Computed values

crystal  space group  case  method  frequency of the lowest Γ-point optical mode (negative values denote imaginary frequencies) [cm^-1]
ZrAuAl  F4̄3m, No. 216  -  rev-vdW-DF2  192.8
ordered Hf₀.₅Zr₀.₅S₂  P2/m, No. 10  ε_[010] = -3%, uniaxial  HSE06+D3  15.21